DFT results

When P substituting for S (site 3 of 4) in MoReS4 (P-1) (1 in 16) is calculated with SCAN (remark: doubtful: it includes the strain energy of another functional's geometry), the substitution energy is 0.39 eV.

When a Pd atom occupying a Co lattice site in ScZrCo4 (F-43m) (1 in 16) is calculated with MACE-MPA-0 (machine-learned potential), the substitution energy is -0.27 eV.

When an Au atom occupying a Mg lattice site in MgZn2O3 (P3m1) (under +0.75% of biaxial strain in the (0001) plane ({111} on the underlying cubic axes), 1 in 4) is calculated with PBE, the substitution energy is 6.96 eV.

We ran PET-OMat-S+D3(BJ) (machine-learned potential) on Ca substituting for Ba in BaSrTi2O6 (Cm) (1 in 4) and found that its substitution energy is 0.06 eV.